Simulation summary

## Hf2Pt2InSb [I-42d], (001) surface, ending in Hf2InSb over 2 Pt, from the bulk band edges
r2SCAN meta-GGA results
EA: 3.4 eV

## ScPtZn [Cmcm, #63]
r2SCAN meta-GGA results
density of states at the Fermi level with spin-orbit coupling: 0.45 per eV per atom
cohesive energy including spin-orbit coupling: 4.54 eV atom⁻¹

## Mg2CdTeSe2 [Cmc21], (310) surface, ending in MgCdTeSe over MgSe, from the bulk band edges
r2SCAN+rVV10 results
E$_{vac}$ − E$_{VBM}$: 6.3 eV

## Co$_{2}$B [I4/mcm, #140]
r2SCAN meta-GGA results
magnetic moment per atom: 0.9 μB/atom
lab value: saturation moment per atom 0.507 μB (printed per 3d atom)

## δ-AuSn [P63/mmc], dilute Ru solute
r2SCAN meta-GGA results
remark: it replaces Au; with a chemical potential of -0.21 eV for the replaced atom
solution enthalpy referenced to the pure solute element: 0.01 eV

## YAlO$_{3}$ perovskite, Mn substituting for Y
r2SCAN with HSE06 band edges results
spectral width of the emission at T = 300 K (e⁻ capture, initial q = 0): 0.86 eV

## CaAu$_{3}$Ga [Pa-3, #205], silicon dissolved at low concentration
r2SCAN meta-GGA results
remark: it replaces Ga; with a chemical potential of -0.59 eV for the replaced atom
solution enthalpy referenced to the pure solute element: -0.17 eV

## Cu$_{2}$HgIn$_{2}$S$_{5}$ [Cm, #8], (001) surface, Cu termination above S and, on the other side, S termination above Cu
r2SCAN meta-GGA results
surface energy averaged over both terminations: 0.52 J/m²
directionally averaged mean tensile surface stress f: 0.5 N/m

## inverse Heusler Fe$_{2}$CoGa, (100) surface, half a plane of FeGa termination above FeCo
r2SCAN meta-GGA results
mean tensile surface stress (τ$_{11}$ + τ$_{22}$)/2: 3.6 N/m

## LiMnFeF$_{6}$ [P321, #150], (11-20) surface, half a plane of F termination above Li, from the bulk band edges
HSE06 hybrid DFT results
EA: 4.6 eV

## MnCoGe [Pnma, #62], (001) surface, Mn termination above Ge
r2SCAN meta-GGA results
local magnetic moment of the topmost Mn atoms: 3.89 μ_B
local magnetic moment of the topmost Co atoms: 1.49 μ_B

## ScTi$_{9}$N$_{9}$ [P-1, #2]
r2SCAN meta-GGA results
volume: 10 Å^3/atom

## TiGe$_{2}$O$_{6}$ [C2/c, #15], (110) surface, O termination above O and Ti
r2SCAN meta-GGA results
E$_{surf}$: 0.7 J/m²

## Sb$_{0.5}$Bi$_{0.5}$ [R-3m, #166], statistically disordered mixed crystal
r2SCAN+rVV10 results
mixing energy per atom (ΔE$_{mix}$): 4.5 meV atom⁻¹
alloy interaction parameter: 0.018 eV per shared site
density: 8.25 g/cm^3
deviation from Vegard's law, (V − V$_{Vegard}$)/V$_{Vegard}$: 0.8 %

## tetragonal DyPS4 [I4_1/acd], Dy_i
r2SCAN with HSE06 band edges results
E$_{ZPL}$ (electron capture, initial charge +2): 1.63 eV
relaxation energy E$_{rel}$ (electron capture, initial charge +2): 1.07 eV
⟨ħω⟩ (e⁻ capture, initial q = +2): 8 meV
lower bound on the Huang–Rhys factor S for electron capture in charge state +2: 141.8
classical nonradiative multiphonon (NMP) barrier for electron capture in charge state +2: 0.07 eV

## IrAs$_{3}$ [Im-3, #204]
r2SCAN meta-GGA results
computed E$_{g}$: 0.4 eV

## Sb [Im-3m, #229], neutral vacancy, under antimony-rich conditions
r2SCAN+rVV10 results
defect formation energy without geometry optimisation: -0.27 eV

## oxyvanite (V$_{3}$O$_{5}$)
r2SCAN meta-GGA results
magnetization: 0.72 T
spin polarisation P(E$_{F}$): 100 %

## Mg$_{2}$SeS [R-3m, #166], Al substituting for Mg
r2SCAN with HSE06 band edges results
(0/+1) defect level above the top of the valence band: 2.66 eV
(0/+1) defect level below the bottom of the conduction band: 0.24 eV
(-1/0) defect level above the top of the valence band: 2.75 eV
(-1/0) defect level below the bottom of the conduction band: 0.14 eV

## Ca$_{2}$CoSi [Fmm2, #42]
r2SCAN+rVV10 results
nearest-neighbour Co–Si distance: 2.27 Å
nearest-neighbour Ca–Si distance: 3.00 Å

## polar orthorhombic HfO$_{2}$ [Pca2$_{1}$, #29], Sr substituting for Hf adjacent to F substituting for O
HSE06 hybrid DFT results
remark: shallow levels aren't counted
minimum stable defect charge q: -3 e

## MgB2O4 [C2/c], (40-1) surface, ending in O over BO, from the bulk band edges
HSE06 hybrid DFT results
E$_{vac}$ − E$_{VBM}$: 8.7 eV

## AsSe$_{2}$ [C2/m, #12]
r2SCAN+rVV10 results
E$_{exf}$: 19.7 meV/Å²
E$_{exf}$ per atom: 99 meV atom⁻¹
exfoliation energy without layer relaxation: 24.7 meV/Å²
IE (monolayer): 5.17 eV

## ZnBeTe2 [Pmn21], (100) surface, ending in ZnBeTe2 over ZnBeTe2, from the bulk band edges
r2SCAN+rVV10 results
E$_{vac}$ − E$_{VBM}$: 5.3 eV

## 2H-WS2 [P63/mmc], interstitial N
r2SCAN+rVV10 with HSE06 band edges results
no. of unpaired electrons for defect charge 0: 1
no. of unpaired electrons for defect charge -1: 0.00

## Sr$_{4}$AlNbO$_{8}$ [P2$_{1}$/c, #14], (001) surface, Sr termination above O, from the bulk band edges
HSE06 hybrid DFT results
EA: -0.4 eV

## zircon-type HfSiO$_{4}$ [I4$_{1}$/amd, #141], H interstitial migration, q=-1
HSE06 hybrid DFT results
migration barrier for 3D percolation: 0.45 eV

## Sr$_{6}$NbO$_{8}$ [Fm-3m, #225]
r2SCAN meta-GGA results
nearest-neighbour Nb–O distance: 2.11 Å
nearest-neighbour Sr–O distance: 2.53 Å

## monoclinic ZrO$_{2}$, Zr vacancy adjacent to Ta substituting for Zr
HSE06 hybrid DFT results
remark: the host may rearrange around Ta_Zr–v_Zr(+1); the host may rearrange around Ta_Zr–v_Zr(0)
(0/+1) defect level above the top of the valence band: 1.72 eV
(0/+1) defect level below the bottom of the conduction band: 3.49 eV

## NbSiSb [P4/nmm], (001) surface, ending in Sb over Nb
r2SCAN meta-GGA results
vacuum work function: 4.9 eV

## MgHgZn$_{2}$S$_{4}$ [I-42m, #121], (001) surface, half a plane of Zn termination above 2 S, from the bulk band edges
HSE06 hybrid DFT results
EA: 3.7 eV

## Sr4Se3S [P4/mmm], Se vacancy, site 1c at 0.5 0.5 0
r2SCAN+rVV10 with HSE06 band edges results
remark: further charges may be stable
spectral width of the emission at T = 300 K (e⁻ capture, initial q = +2): 0.39 eV